{"compound": "a-InGaZnO4 (low density, 5.24 g/cc)", "system": "O atom (bonded to 2 In and 1 Zn at 1.91 to 2.13 Å), defect-free, quenched sample 8", "method": "HSE06 on r2SCAN geometries", "remark": "such values missed their lab check; a learned potential made the glass", "quadrupole coupling C_Q of ¹⁷O [MHz]": 2.75}
{"compound": "amorphous indium gallium zinc oxide with an atomic ratio of In:Ga:Zn = 2:1:1", "system": "O atom (bonded to 2 In and 1 Ga; 2.98 Å from the defect) at an O vacancy holding one H (charge -1; as H on metal; the missing O was bonded to 3 In and 1 Zn; nearest metals Zn at 1.8 Å, In at 2.2 Å, In at 2.7 Å, In at 2.8 Å and In at 3.4 Å)", "method": "HSE06 on r2SCAN geometries", "remark": "such values missed their lab check; a learned potential made the glass; it may ionize in a larger cell; metals trap two of the electrons, and in HSE06 such forms are almost never as stable as charge +1", "quadrupole coupling C_Q of ¹⁷O [MHz]": 5.11}